Formula & Symmetry & Functional & Θ$_{D}$ (elastic) [K] \\
\hline
orthorhombic Ga$_{5}$PSb$_{4}$ & Imm2 & PBEsol & 275.9 \\